Simulation summary

Calculations on Pt (111) on a hexagonal MoTe2 (0001) substrate with r2SCAN+rVV10 yield a minimum interfacial distance of 2.59 Å and a dipole-induced potential shift at the interface of 1.28 eV.
With r2SCAN+rVV10, we obtain for Y2BiO2 (001) on a SrTiO3 (100) substrate a minimum interfacial distance of 2.58 Å and a dipole-induced potential shift at the interface of 0.177 eV.
Calculations on the interface of InAlAs (In content 75%) with In0.5625Al0.4375As0.75Sb0.25, pseudomorphic on In0.75Al0.25As(001) with HSE06 + spin-orbit coupling yield a ΔE_c (In0.5625Al0.4375As0.75Sb0.25 relative to In0.75Al0.25As) of 0.301 eV, a ΔE_v (In0.75Al0.25As relative to In0.5625Al0.4375As0.75Sb0.25) of -0.185 eV, a calculated E_g(In0.75Al0.25As) of 0.851 eV and a calculated E_g(In0.5625Al0.4375As0.75Sb0.25) of 0.967 eV.
Calculations on PrSF (001) on a LaSF (001) substrate with r2SCAN+rVV10 yield a work of separation per unit area of 1.57 J/m^2, a minimum interfacial distance of 2.91 Å and a dipole-induced potential shift at the interface of 0.123 eV.
Calculations on Td-MoTe2/1L α-In2Se3 (tetrahedral In down) with r2SCAN+rVV10 with HSE06 band edges (remark: this method failed a lab check: a barrier's change between two contacts, against spectra) yield a φ_Bn of 0.760 eV and a φ_Bp of 0.778 eV.
With r2SCAN+rVV10, we obtain for Ni (111) on a MgO (100) substrate (remark: this method failed a lab check: work of separation) a work of separation per unit area of 1.00 J/m^2.
Calculations on the interface of InGaAs (In content 62.5%) with InAs, pseudomorphic on GaSb(110) with HSE06 + spin-orbit coupling yield a ΔE_c (InAs relative to In0.625Ga0.375As) of 0.0890 eV, a ΔE_v (In0.625Ga0.375As relative to InAs) of 0.105 eV, a calculated E_g(In0.625Ga0.375As) of 0.0594 eV and a calculated E_g(InAs) of 0.253 eV.
Calculations on Zr(0001) on LaScO3(100) (orthorhombic perovskite structure) with r2SCAN+rVV10 with HSE06 band edges yield a φ_Bn of 1.44 eV.
With r2SCAN+rVV10 with HSE06 band edges, we obtain for WSSe on ZrSeS a ΔE_c (WSSe relative to ZrSeS) of 1.51 eV.
Calculations on P63/mmc GaS(0001) on R-3 In6WO12(0001) with r2SCAN+rVV10 with HSE06 band edges yield a ΔE_v (GaS relative to In6WO12) of 1.45 eV and a ΔE_c (GaS relative to In6WO12) of 0.00682 eV.
Calculations on Ta5N8F (space group No. 12) with r2SCAN meta-GGA yield a shear modulus G of 66 GPa and an elastic modulus of 180 GPa.
Calculations on I4/mmm In(001) on Pna21 ZnSiN2(010) with r2SCAN+rVV10 with HSE06 band edges (remark: this method failed a lab check: a barrier's change between two metals on one substrate) yield a φ_Bn of 2.05 eV and a φ_Bp of 2.83 eV.
Calculations on Fm-3m RbF(100) on R-3m Ca2AsI(10-14) with r2SCAN+rVV10 yield a work of separation per unit area of 0.421 J/m^2, a minimum interfacial distance of 2.21 Å and a dipole-induced potential shift at the interface of -2.22 eV.
With r2SCAN+rVV10, we obtain for NaMgF3 (010) on an InGa3N4 (010) [wurtzite (11-20)] substrate a work of separation per unit area of 1.53 J/m^2, a minimum interfacial distance of 2.02 Å and a dipole-induced potential shift at the interface of -0.401 eV.
Calculations on the interface of InGaSb (In content 18.75%) with In0.4375Al0.5625As0.75Sb0.25, pseudomorphic on GaSb(001) with HSE06 + spin-orbit coupling yield a ΔE_c (In0.4375Al0.5625As0.75Sb0.25 relative to In0.1875Ga0.8125Sb) of -0.0901 eV, a ΔE_v (In0.1875Ga0.8125Sb relative to In0.4375Al0.5625As0.75Sb0.25) of 0.638 eV, a calculated E_g(In0.1875Ga0.8125Sb) of 0.425 eV and a calculated E_g(In0.4375Al0.5625As0.75Sb0.25) of 0.973 eV.
Calculations on InGaP2 (112) [zincblende (110)] on an AlAs (110) substrate with r2SCAN+rVV10 yield a work of separation per unit area of 1.94 J/m^2, a minimum interfacial distance of 2.36 Å and a dipole-induced potential shift at the interface of 0.0333 eV.
With r2SCAN meta-GGA, we obtain for rock-salt ZrN (space group No. 225) an in-plane strain for the best match to the ZnO(0001) substrate without symmetry breaking of 0.20 %, a minimum matching area on ZnO(0001) within 2% lattice mismatch of 9.00 Å², an epitaxial strain on ZnO(0001) (best simple symmetry-preserving lattice match) of 0.20 % and an in-plane strain for the best simple epitaxial match to (0001)-oriented ZnO of 0.20 %.
Calculations on Ar (100) grown on PbS (100) with r2SCAN+rVV10 with HSE06 band edges yield a ΔE_v (Ar relative to PbS) of -6.58 eV and a ΔE_c (Ar relative to PbS) of 3.38 eV.
With r2SCAN meta-GGA, we obtain for Sc3CuO (space group No. 221) a compression modulus of 111 GPa.
With r2SCAN meta-GGA, we obtain for cubic diamond (C) a D_calc of 3.54 g/cc, a formation energy with respect to competing phases of 113 meV per atom and a cohesive energy of the solid of 7.50 eV/atom. Experiment gives it a density of 3.5 g/cm³ (diamond, CVD) and a cohesive energy of 7.4 eV per atom (diamond).
With r2SCAN+rVV10, we obtain for Ti2AlN (0001) on a hexagonal C (0001) substrate a work of separation per unit area of 2.33 J/m^2, a minimum interfacial distance of 2.16 Å and a contact potential V_c of 0.541 eV.
Calculations on Tb3Zn2Ga (space group No. 164) with r2SCAN meta-GGA yield a formation energy per atom of -0.49 eV/atom.
Calculations on Fm-3m Ag(111) on Fm-3m CaO(100) with r2SCAN+rVV10 with HSE06 band edges (remark: this method failed a lab check: a barrier's change between two metals on one substrate) yield a φ_Bn of 3.06 eV and a φ_Bp of 2.25 eV.
Calculations on MnFe5Rh2 (space group No. 224) with r2SCAN meta-GGA yield an in-plane strain for the best match to the InP(001) substrate without symmetry breaking of 0.0 %, a minimum matching area on InP(001) within 2% lattice mismatch of 35 Å², an epitaxial strain on InP(001) (best simple symmetry-preserving lattice match) of 0.0 % and an in-plane strain for the best simple epitaxial match to (001)-oriented InP of 0.0 %.